Calculated properties

MS-B86bl predicts that a neutral Re-on-Se antisite (site 2 of 4) in Nb2MoReSe8 (Pmm2) (24-atom cell, from the pure elements) (remark: doubtful: it includes the strain energy of another functional's geometry) has a defect formation energy of 4.49 eV. PET-OMat-S (machine-learned potential) predicts that a neutral Ge-on-Sn antisite in SnGe7 (C2/m) (32-atom cell, Ge-rich) has a defect formation energy of 0.07 eV. HSE predicts that a neutral Bi vacancy (V_Bi) (site 2 of 2) in Y5SbBi4 (Immm) (30-atom cell, from the pure elements) (remark: doubtful: it includes the strain energy of another functional's geometry) has a defect formation energy of 3.15 eV. HSE gives a neutral Se vacancy (V_Se) (site 6 of 6) in Mg3CdZn2Se6 (Cm) (36-atom cell, from the pure elements) (remark: doubtful: it includes the strain energy of another functional's geometry) a defect formation energy of 4.13 eV. GGA-PBEsol predicts that a neutral B interstitial defect (B_i) in GdPd2O4 (I4_1/a) (28-atom cell, from the pure elements) has a defect formation energy of -1.66 eV. r²SCAN predicts that a neutral Pt-on-Ge antisite defect (Pt_Ge) (site 3 of 3) in Pd4PtNiGe3 (P1) (27-atom cell, from the pure elements) has a defect formation energy of 2.80 eV. r²SCAN gives a neutral P vacancy (next to 6 Ir and 3 Mg) in MgIrP (P31m) (27-atom cell, from the pure elements) a defect formation energy of -0.06 eV. r²SCAN predicts that a neutral B interstitial defect (B_i) in Ca3Ir4Ge4 (I-43m) (33-atom cell, from the pure elements) has a defect formation energy of 0.84 eV. HSE gives a neutral Nb-on-Ti antisite defect (Nb_Ti) in Ti2NbSi2 (P4/mbm) (30-atom cell, from the pure elements) (remark: doubtful: it includes the strain energy of another functional's geometry) a defect formation energy of -0.02 eV. MACE-MPA-0 (machine-learned potential) predicts that a neutral Ti-on-In antisite defect (Ti_In) in Ti3Au2In (P4/mmm) (24-atom cell, from the pure elements) has a defect formation energy of 0.11 eV. HSE predicts that a neutral Al vacancy (V_Al) (site 3 of 3) in NbRu5NiAl5 (I-4m2) (24-atom cell, from the pure elements) (remark: doubtful: it includes the strain energy of another functional's geometry) has a defect formation energy of 5.05 eV. r²SCAN gives a neutral Zr vacancy (V_Zr) in ScZrPd4Ga2 (P-6m2) (32-atom cell, from the pure elements) a defect formation energy of 3.38 eV.